Computed values

Q: What does r2SCAN+rVV10 give for Rb3LiTl4Cl8 (C2/m)?
A: The 4p orbital population per Rb atom (occupied states) is 6.0, the occupied Rb 4p band centre relative to the VBM is -9.12 eV, the 6s orbital population per Tl atom (occupied states) is 1.9, the occupied Tl 6s band centre relative to the VBM is -3.16 eV, the 6p orbital population per Tl atom (occupied states) is 0.7 and the 3p orbital population per Cl atom (occupied states) is 5.6.

Q: What does r²SCAN give for hexagonal BaZn2In9 (P6/mmm)?
A: The 5p orbital population per In atom (occupied states) is 2.1 and the normalized first moment of the occupied In 5p projected density of states about EF is -3.35 eV.